r2SCAN run on Pd4Au3Ge (I4/mmm) finished: electronic density of states at the Fermi level N(E_F) = 0.41 per eV per atom
r2SCAN run on La6Rh3Sn (P21/m) finished: electronic density of states at the Fermi level N(E_F) = 0.74 per eV per atom
r2SCAN run on U2Co3Ge (P63/mmc) finished: electronic density of states at the Fermi level N(E_F) = 0.99 per eV per atom
r2SCAN run on Y6BiAs2S3 (C2/m) finished: electronic density of states at the Fermi level N(E_F) = 0.34 per eV per atom